Calculated properties

| Compound | Symmetry | Theory | Result |
|---|---|---|---|
| thallium iron iridium oxide Tl₂FeIrO₆ | No. 148 | HSE06 | largest absolute integrated magnetization in any Fe atomic sphere 4.03 μB |
| La2Ni4CuGa3 | P-4m2 | r2SCAN | absorption cross section per unit volume of a small sphere in water from 400 to 700 nm 20 μm²/μm³; absorption cross section per unit volume of a small sphere in water from 700 to 1350 nm 5.5 μm²/μm³ |
| sodium cadmium fluoride Na₃CdF₆ | No. 148 | r2SCAN | formation enthalpy -2.49 eV atom⁻¹ |
| CsVOF₃ | No. 55 | r2SCAN+U | EFG Vzz (Cs) 1.66 ×10²¹ V/m²; cesium electric field gradient (EFG) asymmetry parameter 0.64; abs(CQ) for Cs 0.138 MHz; highest-frequency Cs NQR line 0.028 MHz; EFG Vzz (V) -4.64 ×10²¹ V/m²; vanadium electric field gradient (EFG) asymmetry parameter 0.21 |
| CaP₂S₆ | No. 15 | r2SCAN | electron effective mass at 8° from [101] 1.3 m_0; electron mass 23° off the c-axis 1.5 m_0; electron effective mass along the b axis 3.7 m_0 |
| CrP₄O₁₂ | No. 15 | HSE06 | calculated Eg^dir 0.74 eV |
| Y-Mg-Zn-Al compound Y₃Mg₃ZnAl₂ | No. 189 | r2SCAN | maximum ρλ over the transport axes 58.2 ×10⁻¹⁶ Ω m² |
| strontium gold antimonide Sr₂Au₁₅Sb₂ | No. 166 | r2SCAN | ħω_p 3.92 eV; root-mean-square Fermi velocity 6.36 ×10⁵ m/s; resistivity–mean free path product (ρλ) 21.8 ×10⁻¹⁶ Ω m²; ωp,min 3.28 eV; largest intraband plasma frequency 4.96 eV; ρλ along the most favorable axis 14.7 ×10⁻¹⁶ Ω m² |